When monoclinic chromium iron boride CrFeB8 in P21 is calculated with DFT (PBE), the ΔEf is -0.23 eV/atom.

We ran r2SCAN+rVV10 on RbInSe2 in I-42d and found that its ΔEf is -1.07 eV/atom.

When tetragonal MnAs2O6 in P42/mnm is calculated with r2SCAN+U, the ΔEf is -1.45 eV/atom.

We ran DFT (r2SCAN) on orthorhombic calcium nickel oxide CaNiO3 in Pnma and found that its ΔEf is -1.82 eV/atom.

When tetragonal sodium borohydride in P42/nmc is calculated with DFT (PBE), the ΔEf is -0.33 eV/atom. In experiments on NaBH4 (I, Fm-3m), the formation enthalpy is -43.82 kcal/mol, or -0.3167 eV/atom.

When rhombohedral USiTe3 in R-3 is calculated with DFT (PBE), the ΔEf is -0.31 eV/atom.

When rhombohedral Ti2SbTe2 in R-3m is calculated with DFT (PBE), the ΔEf is -0.55 eV/atom.

We ran r2SCAN+rVV10 on rhombohedral neodymium indium telluride NdInTe2 in R-3m and found that its ΔEf is -1.16 eV/atom.

We ran r2SCAN+rVV10 on tetragonal LaRh2Be2 intermetallic in I4/mmm and found that its ΔEf is -0.52 eV/atom.

When cubic BaSrCrRuO6 in F-43m is calculated with DFT (PBE), the ΔEf is -2.08 eV/atom.

We ran DFT (r2SCAN) on orthorhombic Co3Ni4Sn intermetallic in Fmmm and found that its ΔEf is 0.06 eV/atom.

We ran DFT (r2SCAN) on hexagonal lanthanum platinum silicide La3Pt5Si in P-62m and found that its ΔEf is -1.18 eV/atom.

When Pd5CuBi2 in Pmma is calculated with DFT (r2SCAN), the ΔEf is -0.18 eV/atom.

When rhombohedral thallium copper oxide TlCuO3 in R3c is calculated with DFT (r2SCAN), the ΔEf is -0.65 eV/atom.

We ran r2SCAN+rVV10 on Tl3La2Br15 in R32 and found that its ΔEf is -1.15 eV/atom.

We ran DFT (r2SCAN) on triclinic EuBe2(BO3)2 in P-1 and found that its ΔEf is -2.88 eV/atom.

We ran r2SCAN+rVV10 on trigonal lead hafnium bromide PbHfBr6 in P-31c and found that its ΔEf is -1.35 eV/atom.

We ran DFT (r2SCAN) on hexagonal manganese iron arsenide MnFeAs in P-62m and found that its ΔEf is -0.21 eV/atom.

When trigonal sodium copper sulfide NaCu3S3 in P3m1 (spin-restricted) is calculated with DFT (r2SCAN), the ΔEf is -0.46 eV/atom.

We ran DFT (r2SCAN) on cubic manganese cobalt silicide Mn4Co7Si6 in Im-3m and found that its ΔEf is -0.35 eV/atom.

We ran r2SCAN+rVV10 on monoclinic zinc indium sulfide in P21/m and found that its ΔEf is -0.82 eV/atom.

When dawsonite-type NaGa(CO3)(OH)2 is calculated with r2SCAN+rVV10, the ΔEf is -1.68 eV/atom.

We ran DFT (r2SCAN) on cubic ordered Na0.75Li0.25Cl in Pm-3m and found that its ΔEf is -2.07 eV/atom.

We ran DFT (PBE) on tetragonal CsLi2Au2 intermetallic in I4/mmm and found that its ΔEf is -0.32 eV/atom.

When Ba2Fe2O5 in P-6m2 is calculated with DFT (r2SCAN), the ΔEf is -2.31 eV/atom.

When tetragonal PdGeI4 in I4/mcm is calculated with rev-vdW-DF2, the ΔEf is -0.12 eV/atom.

We ran r2SCAN+rVV10 on orthorhombic K2CaMgBi2 intermetallic in Pccm and found that its ΔEf is -0.73 eV/atom.

We ran r2SCAN+rVV10 on orthorhombic HgAu2SiTe4 in I222 and found that its ΔEf is -0.06 eV/atom.

When cubic barium lanthanum bismuth oxide Ba2LaBiO6 in Fm-3m is calculated with r2SCANh, the ΔEf is -2.56 eV/atom.

We ran DFT (r2SCAN) on orthorhombic IrSbS in Pca21 and found that its ΔEf is -0.58 eV/atom.

When tetragonal indium zirconium fluoride In2ZrF6 in I41 is calculated with DFT (PBE), the ΔEf is -2.80 eV/atom.

We ran r2SCAN0 on cubic thallium hexafluorosilicate in Fm-3m and found that its ΔEf is -2.96 eV/atom.